DFT results

C_Si near the interface of SiO₂ with the polar (0001) and (000-1) faces of 4H-SiC, 4H-SiC(0001̄)/a-SiO₂, C face, interface 2, 5.2 Å into a-SiO₂, site coordinated by 4 O | TASK (remark: one site in one model; shallow levels aren't counted) | stable charge across the gap of 4H-SiC: 0.00 e